DFT results

Task: estimate the r²SCAN-D4/SMD//B3LYP-D4 result for the Si–C cleavage reaction Si(OH)F2–CH3 + OH⁻ + N(CH3)4⁺ in water (cluster model of low-κ OSG) (1 M pre-complexed etchant, +3 explicit H2O, associative route) (remark: this method missed its lab check).
Answer: ΔG(separated reactants → reactant complex) at 25 °C -31.3 kJ/mol, relative Gibbs free energy of TS1 (Si-O bond forming and 2 H transfers, 25 °C, separated reactants set to zero) 28.2 kJ/mol, free energy of the adduct intermediate relative to the isolated reactants at 25 °C -27.1 kJ/mol, G(TS2) − ΣG(isolated reactants) for Si–C bond breaking with H transfer at 25 °C 100.5 kJ/mol and Gibbs free energy of the product complex relative to the separated reactants at 25 °C -133.5 kJ/mol